tetragonal Y₄Ag in #87, Au_{Ag} center, substitution level 1/5 by r2SCAN -> lattice constant a 8.937 Å, lattice constant c 3.684 Å, mean distance from the doped site to its 8 nearest neighbours 3.082 Å, change in volume per atom -0.263 %
Sc2HfB6 in P6/mmm, (10-10) surface, 18.8 Å film by HSE12 -> calculated band gap 0.00 eV